First-principles data

With harmonic transition-state theory on optB88-vdW//rev-vdW-DF2, we obtain for the surface reaction Al(CH3)3Cl_ads → Al(CH3)2Cl_ads + CH3_ads on Al3Ti(110), Al termination (remark: the same calculation in rev-vdW-DF2 missed its lab check on barriers; an adsorbate has partly split) a log10 of the reverse reaction rate per site in s⁻¹ at unit coverages and 300 °C of 6.2. With harmonic transition-state theory on RPBE//rev-vdW-DF2, we obtain for the surface reaction Mo(C2H5)Cl3* + H* ⟶ MoCl3* + C2H6* on the Mo(110) slab (remark: further bonds break past the saddle) a log10 of the reverse reaction rate per site in s⁻¹ at unit coverages and 300 °C of 7.8. Calculations on the surface reaction CoCl2(ads) + Al(ads) → AlCl(ads) + CoCl(ads) on Al/Co-terminated CoAl(110) with harmonic transition-state theory on RPBE//rev-vdW-DF2 (remark: the program warned about an electronic state; the saddle is only one stage's, and another may be higher; DFT didn't follow the whole path) yield a log10 of the reverse reaction rate per site in s⁻¹ at unit coverages and 300 °C of -3.1. Calculations on the reaction Al(CH3)3Cl* + Cu* → Al(CH3)2Cl* + Cu(CH3)* on Al-terminated θ-CuAl2(001) with harmonic transition-state theory on rev-vdW-DF2 (remark: this method missed its lab check on barriers; the saddle is only one stage's, and another may be higher; DFT didn't follow the whole path) yield a log10 of the reverse reaction rate per site in s⁻¹ at unit coverages and 300 °C of 5.8. With harmonic transition-state theory on RPBE//rev-vdW-DF2, we obtain for BN* → B* + N* on Si-terminated tetragonal MoSi2(112) (remark: the surface itself rearranges; an adsorbed atom has sunk below the surface) a log10 of the reverse reaction rate per site in s⁻¹ at unit coverages and 300 °C of 0.4. Calculations on the reaction SiBr2I* → SiBrI* + Br* on Si-terminated C49-TiSi2(021) (axes a < c < b) with harmonic transition-state theory on r2SCAN+rVV10//rev-vdW-DF2 (remark: the same calculation in rev-vdW-DF2 missed its lab check on barriers; the surface itself rearranges; the barrier may be far too high, as the path may not begin at the reactant's lowest pose) yield a log10 of the reverse reaction rate per site in s⁻¹ at unit coverages and 300 °C of 1.5. With harmonic transition-state theory on r2SCAN+rVV10//rev-vdW-DF2, we obtain for the reaction RuO2* → RuO* + O* on Ru(0001) precovered with 3.9 C per nm² (1.02 nm² cell) (remark: the same calculation in rev-vdW-DF2 missed its lab check on clean surfaces' barriers; the layer rearranges into a higher form than its reference, and a lower one may exist; the search may have missed a lower arrangement of the layer) a log10 of the reverse reaction rate per site in s⁻¹ at unit coverages and 300 °C of 9.1. With harmonic transition-state theory on r2SCAN+rVV10//rev-vdW-DF2, we obtain for the fragmentation of adsorbed CH2NH into CH2 and NH adspecies on Si-terminated t-WSi2(112) (remark: the same calculation in rev-vdW-DF2 missed its lab check on barriers; the surface itself rearranges) a log10 of the reverse reaction rate per site in s⁻¹ at unit coverages and 300 °C of -4.7. With harmonic transition-state theory on RPBE//rev-vdW-DF2, we obtain for the reaction SiH3N(C(CH3)(NCH3))(CH3)* → Me-amd* + SiH3* on Ir(111) (Me-amd: N,N'-dimethylacetamidinate) (remark: it probably has a faster way to split; only an estimate, as no saddle converged; a reactant or product has no intact minimum) a log10 of the reverse reaction rate per site in s⁻¹ at unit coverages and 300 °C of 2.8. With harmonic transition-state theory on r2SCAN+rVV10//rev-vdW-DF2, we obtain for the reaction of adsorbed Ta(CH3)F4 with adsorbed H to form adsorbed TaF4 and adsorbed CH4 on the Al-terminated (110) facet of Al3Ta (remark: the same calculation in rev-vdW-DF2 missed its lab check on barriers) a log10 of the reverse reaction rate per site in s⁻¹ at unit coverages and 300 °C of 1.1. With harmonic transition-state theory on optB88-vdW//rev-vdW-DF2, we obtain for Rh(111): SiH2OC(CH3)(CHC(CH3)(O))* -> SiHOC(CH3)(CHC(CH3)(O))* + H* (remark: the same calculation in rev-vdW-DF2 missed its lab check on barriers; no saddle, as the path falls straight to the products; a reactant or product has no intact minimum; further bonds break past the saddle) a log10 of the reverse reaction rate per site in s⁻¹ at unit coverages and 300 °C of 7.1. Calculations on the reaction SiCl2N(CH3)2* → SiClN(CH3)2* + Cl* on Ni/Si-terminated NiSi(111) with harmonic transition-state theory on optB88-vdW//rev-vdW-DF2 (remark: the same calculation in rev-vdW-DF2 missed its lab check on barriers; the surface itself rearranges) yield a log10 of the reverse reaction rate per site in s⁻¹ at unit coverages and 300 °C of 0.8. Calculations on the reaction MoH(NH3)Cp2* → MoHCp2* + NH3* on Mo/N-terminated β-Mo2N(001) with harmonic transition-state theory on r2SCAN+rVV10//rev-vdW-DF2 (remark: the same calculation in rev-vdW-DF2 missed its lab check on barriers; the program warned about an electronic state) yield a log10 of the reverse reaction rate per site in s⁻¹ at unit coverages and 300 °C of 3.9. With harmonic transition-state theory on RPBE//rev-vdW-DF2, we obtain for the reaction CN* → C* + N* on Al/Sc-terminated Al3Sc(111) (remark: an adsorbed atom has sunk below the surface) a log10 of the reverse reaction rate per site in s⁻¹ at unit coverages and 300 °C of -1.1. With harmonic transition-state theory on RPBE//rev-vdW-DF2, we obtain for *SiBr3N(CH3)2 → *SiBr2N(CH3)2 + *Br on TaSi2(10-12) (Si-terminated) a log10 of the reverse reaction rate per site in s⁻¹ at unit coverages and 300 °C of -4.0 and a log10 of the reactive sticking coefficient at 300 °C of -16.7. With harmonic transition-state theory on RPBE//rev-vdW-DF2, we obtain for (CH3)2NNH2* → CH3N(CH2)NH2* + H* on Cu(111) a log10 of the reverse reaction rate per site in s⁻¹ at unit coverages and 300 °C of 10.7 and a log10 of the reactive sticking coefficient at 300 °C of -15.4.